1. melt-quenched amorphous As5Se68S27: r²SCAN+rVV10 (remark: a learned potential made the glass; this method failed its lab check; its conductivities tend to be low) κAF at 600 K 0.128 W/m-K